With v2-sregTM, we obtain for a Mg atom occupying a Ni lattice site in delta-Al3Ni2 in P-3m1, no. 164 (substituted fraction x = 1/12) a density of states within about 0.4 eV of the Fermi energy of 0.268 states/eV per atom.
Calculations on LiTl2GaF6 in P-3m1 with r2SCAN yield an electron band mass of 0.56 mₑ.
Calculations on a neutral Al-site vacancy in Hf4ZnAlN2 in P-6m2, no. 187 (32-atom supercell) with PBEsol yield a density of states within about 0.4 eV of the Fermi energy of 0.434 states/eV per atom.
Calculations on Co2AlGe2 in P-3m1 with v2-sregTM yield a density of states within about 0.2 eV of the Fermi energy of 0.384 states/eV per atom.